Simulation summary

r2SCAN meta-GGA gives a complex of silicon-site titanium and the nitrogen interstitial in 4H-silicon carbide (4H polytype, charge 0, Cs symmetry, local vibrational mode: the highest of 2, mainly a stretch of C-N) a harmonic vibrational frequency of 1417 1/cm, a harmonic wavenumber after ¹⁴N → ¹⁵N isotopic substitution at the defect N atom of 1391 1/cm and a harmonic wavenumber for ¹²C → ¹³C isotopic substitution at a site 1.34 Å from the N atom of the defect of 1394 1/cm.
rev-vdW-DF2 gives the band of the Si-Si stretch of SiH2 bonded to two Si (mixed with the Si-Si stretch of SiH3 bonded to Si; one mode per cell) at the reacting site after the step Si2H6(g) → Si2H5* + H* (at two neighbouring top atoms (bare Si and bare Si)) on otherwise H-covered Si(111) (1.2 nm² cell) (remark: the product may have lower forms) a harmonic frequency of 459 1/cm.
r2SCAN+rVV10 predicts that the band of the Mo-F stretch of F bonded to Mo (mixed with the Al-F stretch of F bonded to Al and Mo; one mode per cell) at the reacting site after the step MoF6 → MoF5* + F* on Al(111) (clean) (simulation cell of 1.1 nm²) (remark: such values missed their lab check in r2SCAN+rVV10; the product may have lower forms) has a harmonic frequency of 631 1/cm.
DFT (PBEsol) predicts that the band of the O-H stretch of OH bonded to Hf (the highest in wavenumber of 3 such; one mode per cell) at the reacting site after the step O-Hf(NEtMe)(OH)2* + H2O → O-Hf(OH)3* + HNEtMe (earlier: Hf(NEtMe)4 binds at O-H and loses NEtMe as HNEtMe, then H2O replaces the grafted group's NEtMe with OH, releasing HNEtMe (twice)) on α-cristobalite SiO2(101) with 4.9 single silanols per nm² (1.6 nm² cell) (remark: such values missed their lab check in r2SCAN+rVV10; the product may have lower forms) has a harmonic frequency of 3825 1/cm.
PBEsol at r2SCAN's lattice predicts that a complex of gallium-site beryllium and the antimony vacancy in zinc-blende gallium antimonide (charge 0, Cs symmetry, local vibrational mode: the 3rd highest of 3) has a harmonic wavenumber for a supercell of 64 lattice sites with single-k-point sampling of 248 1/cm.
r2SCAN+rVV10 gives the band of the O-H stretch of weakly hydrogen-bonded OH bonded to three La (one mode per cell) at the reacting site after the step O-H* + O-HfCl3* → (O)2HfCl2* + HCl (earlier: HfCl4 binds at O-H and loses Cl as HCl) on hydroxylated h-La$_2$O$_3$(0001) slab carrying 10.0 OH groups per nm² (simulation cell of 1.2 nm²) (remark: such values missed their lab check in r2SCAN+rVV10; one of several forms of this termination; the product may have lower forms) a harmonic frequency of 3780 1/cm and a vibrational wavenumber in the harmonic approximation with hydrogen exchanged for deuterium of 2751 1/cm.
rev-vdW-DF2 gives the band of the symmetric Mo-C stretch of CH bonded to two C and two Mo (mixed with the skeletal bend at CH bonded to two C and two Mo; Mo-C stretch of CH bonded to two C and Mo; one mode per cell) at the reacting site before the step C5H5* + H* → CpH (earlier: CpH dissociates at a bond to H) on Mo(110) (clean) (simulation cell of 1.1 nm²) (remark: such values missed their lab check in r2SCAN+rVV10) a harmonic frequency of 350 1/cm.
r2SCAN+rVV10 gives the band of the C-O stretch of CO bonded to W (the higher in wavenumber of 2 such; one mode per cell) at the reacting site after the step W(CO)6 → W(CO)5* + CO* on Ru(0001) (clean) (simulation cell of 1.0 nm²) (remark: such values missed their lab check in r2SCAN+rVV10; the product may have lower forms) a harmonic frequency of 2106 1/cm.